Simulation summary

Within MS1, TaNbW2Co8 (P3m1, trigonal) (-4.5% uniaxial strain along [1-100]) is found to have a density of electronic states g(E) within roughly 0.4 eV on either side of the Fermi level of 1.240 states/eV per atom. Sc3Cd2In (P4/mmm) was studied in DFT (r2SCAN) (remark: without LO-TO splitting), where its highest Γ-point phonon frequency equals 202 cm-1.